Simulation summary

transition-state theory on r²SCAN+rVV10 (no better than guessing on published processes) predicts that the initial uptake of MoOF4 after the inhibitor bis(dimethylamino)dimethylsilane (100 Pa; a full layer wherever it stays) on TiN(100) (bare) versus OH-terminated a-SiO2 at 4.1 per nm² (at 10 Pa precursor) (remark: this method missed its lab check on sticking probabilities; first steps on ideal surfaces, not a film's selectivity; one patch of a glass that a learned potential made; the slab has a lower form; this approach missed its lab check on selectivity) has a log10 of the uptake rate on TiN(100) over that on SiO2 at 250 °C of 5.8.